Simulation summary

YZr2Ga in Cmcm by DFT (r2SCAN) => spectral width of the hyperbolic regime 0.00 eV, average interband ε₂ between 800 and 2500 nm 42